Within r²SCAN, C on S's site next to interstitial H in 2H-MoS2 (P63/mmc) (2H polytype, at the measured lattice, charge -1) (remark: such values missed their lab check, which had only other elements) is found to have an initial-state chemical shift of the Mo 3d binding energy with respect to the defect-free host, averaged over 3 atoms located 2.5 Å from the center of the defect of -0.69 eV, an initial-state chemical shift of the S 2p binding energy with respect to the defect-free host, averaged over 6 atoms located 3.1 Å from the center of the defect of -0.48 eV, an initial-state chemical shift of the sulfur 2p binding energy for one atom 3.3 Å from the centre of the defect, referenced to the perfect lattice of -0.54 eV, an initial-state chemical shift of the S 2p binding energy with respect to the defect-free host, averaged over 3 atoms located 3.5 Å from the center of the defect of -0.14 eV and an initial-state chemical shift of the molybdenum 3d binding energy for one atom 4.0 Å from the centre of the defect, referenced to the perfect lattice of -0.44 eV.